When tetragonal URuIr2 [P4/mmm, no. 123] is calculated with r2SCAN meta-GGA, the bulk modulus B is 283 GPa.

When monoclinic FePTe [P21/c, no. 14] is calculated with r2SCAN meta-GGA, the bulk modulus B is 130 GPa.